(101) surface of α-cristobalite SiO$_{2}$ bearing 2.4 trimethylsiloxy and 2.4 OH groups per square nanometer, O atom (in CO2; bonded to C) of reacted CO2 (turned into C2H3O2 (with CH3 from the slab, on Si)), adsorbate coverage of 0.61 per nm² by HSE06 ΔSCF on r2SCAN+rVV10 geometries (remark: not checked against measurements; one of several forms of this termination; other products may be lower) => O 1s binding energy minus that of O bonded to C in gaseous CO$_{2}$ -4.34 eV
thermal ALD of TiAl on Al-terminated γ-TiAl(110) from Ti(N(CH3)2)4, then AlH(CH3)2, doses: 10 Pa for 2 s then 100 Pa for 10 s, with 5 s purges by a mean-field microkinetic model on RPBE//rev-vdW-DF2 (worse than guessing on published processes) (remark: this model missed its lab check; the model has no sink for the precursor's carbon, so any that stays limits growth; some by-products' volatility is assumed; saturation is unsure, as dense layers rebuild the surface; the cycles deposit an excess of the co-reactant's metal, with solid C favoured; the co-reactant alone keeps depositing its own metal) => net growth per cycle (GPC) of Al at 300 °C 3.8 atoms/nm², net growth per cycle (GPC) of Ti at 300 °C 0.00 atoms/nm², net growth per cycle (GPC) of Al at 400 °C 500 atoms/nm², net growth per cycle (GPC) of Ti at 400 °C 0.00 atoms/nm²